Calculated properties

orthorhombic GeTi3O8 (space group C222, #21), at the lattice parameters of HfTi3O8
functional: GGA-PBEsol
static dielectric constant: 43.8